First-principles data

| Compound | Symmetry | Case | Theory | Calculated bandgap energy [eV] | lab value |
|---|---|---|---|---|---|
| BaSrTi2O6 | R3m | -1% biaxial strain in the (0001) plane | GW (G0W0@PBE) | 3.48 | Ba0.5Sr0.5TiO3 (alloy, Pm-3m): optical gap = 3.05 eV (film, spin-coated at 5500 rpm on Si, annealed at 850 C, Tauc plot from reflectance) |